With PBEsol, we obtain for the (010) face of orthorhombic CrRh2 (space group Cmcm, #63) (13.7 Å film) a DOS near E_F (about ±0.2 eV) of 1.326 states/eV per atom.
Calculations on the (110) face of orthorhombic Fe3Ni4 (space group Immm, #71) (10.1 Å film) with LDA yield a DOS near E_F (about ±0.2 eV) of 0.983 states/eV per atom, a spin polarization ratio near the Fermi energy of -65.37 % and a largest local magnetic moment (spin contribution) of 2.871 μ_B.
With PBEsol, we obtain for the (11-20) face of trigonal TaAlN2 (space group P3m1, #156) (9.3 Å film) a DOS near E_F (about ±0.2 eV) of 0.149 states/eV per atom.
Calculations on the (11-20) face of trigonal AgCuAl4 (space group P3m1, #156) (5.7 Å film) with HSE06 (remark: doubtful: the cells may differ in a second way, such as a distortion that only some of them made, so their differences needn't come from the stated change) yield a DOS near E_F (about ±0.2 eV) of 0.290 states/eV per atom.
With r2SCAN, we obtain for the (110) face of orthorhombic CoPt2Ni (space group Pmm2, #25) (8.6 Å film) a DOS near E_F (about ±0.2 eV) of 0.884 states/eV per atom, a spin polarization ratio near the Fermi energy of -62.53 % and a largest local magnetic moment (spin contribution) of 2.222 μ_B.
Calculations on the (001) face of orthorhombic Ti5VIr6 (space group Immm, #71) (18.2 Å film) with r2SCAN yield a DOS near E_F (about ±0.2 eV) of 0.793 states/eV per atom.
With r2SCAN+rVV10+SOC, we obtain for the (10-10) surface of Nb2PtGa3 (space group P63/mmc) (13.4 Å film) a DOS near E_F (about ±0.2 eV) of 0.508 states/eV per atom.
Calculations on the (110) face of orthorhombic MgRuIn2 (space group Cmcm, #63) (9.7 Å film) with PBEsol yield a DOS near E_F (about ±0.2 eV) of 0.698 states/eV per atom.
Calculations on the (100) face of orthorhombic NbRh5 (space group Cmmm, #65) (3.8 Å film) with HISS yield a DOS near E_F (about ±0.2 eV) of 0.810 states/eV per atom.
Calculations on the (001) face of orthorhombic Sc5Rh6Ga (space group Immm, #71) (6.7 Å film) with PBEsol yield a DOS near E_F (about ±0.2 eV) of 0.593 states/eV per atom.
With HSE03, we obtain for hexagonal Sr6RhSb2 (space group P-62m, #189) a DOS near E_F (about ±0.2 eV) of 0.715 states/eV per atom.
With r2SCAN+SOC, we obtain for the (100) face of triclinic Pd5Au4Ag2 (space group P-1, #2) (14.3 Å film) a DOS near E_F (about ±0.2 eV) of 0.456 states/eV per atom.
With PBEsol, we obtain for a slab model of the (11-20) surface of CTa2 (about 8 Å thick, with Sc for the outermost Ta) a DOS near E_F (about ±0.2 eV) of 0.868 states/eV per atom.
With r2SCAN+rVV10, we obtain for the (11-20) face of rhombohedral Sc4NiCu2Ga (space group R-3m, #166) (11.4 Å film) a DOS near E_F (about ±0.2 eV) of 0.738 states/eV per atom.
Calculations on a slab model of the (001) surface of Ir2In5 (about 11 Å thick) with r2SCAN yield a DOS near E_F (about ±0.2 eV) of 0.355 states/eV per atom.
With r2SCAN, we obtain for the (101) surface of La5In3 (space group I4/mcm) (8.3 Å film) a DOS near E_F (about ±0.2 eV) of 1.061 states/eV per atom.
With r2SCAN+D3(BJ), we obtain for the (001) face of orthorhombic Ti2AlO5 (space group Cmcm, #63) (19.3 Å film) a DOS near E_F (about ±0.2 eV) of 0.479 states/eV per atom.
With r2SCAN+D3(BJ), we obtain for the (010) surface of Pd5Se (space group C2/m) (4.3 Å film) a DOS near E_F (about ±0.2 eV) of 0.849 states/eV per atom.
Calculations on the (10-10) face of hexagonal ScAgSn (space group P63mc, #186) (15.8 Å film) with LDA yield a DOS near E_F (about ±0.2 eV) of 0.470 states/eV per atom.
Calculations on monoclinic PdAu6In2 (space group C2/m, #12) with TM yield a DOS near E_F (about ±0.2 eV) of 0.293 states/eV per atom.
Calculations on the (010) surface of BaCo2Ga5 (space group Immm) (17.2 Å film) with r2SCAN yield a DOS near E_F (about ±0.2 eV) of 0.459 states/eV per atom.
Calculations on tetragonal Co2NiAl5 (space group I4mm, #107) with HSE06 yield a DOS near E_F (about ±0.2 eV) of 0.383 states/eV per atom.
Calculations on a (110) film of LaSb (about 15 Å thick, with Y for the outermost La) with PBEsol+SOC yield a DOS near E_F (about ±0.2 eV) of 0.518 states/eV per atom.
Calculations on the (100) face of orthorhombic BaRu2Ge2 (space group Fddd, #70) (11.0 Å film) with r2SCAN+SOC yield a DOS near E_F (about ±0.2 eV) of 0.574 states/eV per atom.
With HISS, we obtain for the (100) face of tetragonal V5W2Cr (space group I4/mmm, #139) (4.2 Å film) (remark: doubtful) a DOS near E_F (about ±0.2 eV) of 1.116 states/eV per atom.
Calculations on a slab model of the (10-11) surface of Ta7Cr6 (about 8 Å thick, with W for the outermost Cr) with vdW-DF-cx yield a DOS near E_F (about ±0.2 eV) of 1.139 states/eV per atom.
Calculations on the (110) surface of RuRhAlSi (space group F-43m) (10.4 Å film) with vdW-DF3-opt1 yield a DOS near E_F (about ±0.2 eV) of 0.371 states/eV per atom.
With TM, we obtain for an isolated sheet of tetragonal MnCoS2 (space group P-4m2, #115) (1 layer) a DOS near E_F (about ±0.2 eV) of 0.661 states/eV per atom.
With PBEsol, we obtain for the (010) surface of MgAg5Ga6 (space group C2/m) (13.2 Å film) a DOS near E_F (about ±0.2 eV) of 0.373 states/eV per atom.
Calculations on monoclinic BaPtAuBi2 (space group P21/m, #11) with r2SCAN+SOC yield a DOS near E_F (about ±0.2 eV) of 0.325 states/eV per atom.
With PBEsol+SOC, we obtain for tetragonal ScFeSi (space group I4/mmm, #139) a DOS near E_F (about ±0.2 eV) of 0.570 states/eV per atom.
Calculations on rhombohedral AuIn2Sn2Sb (space group R-3m, #166) with r2SCAN+SOC yield a DOS near E_F (about ±0.2 eV) of 0.380 states/eV per atom.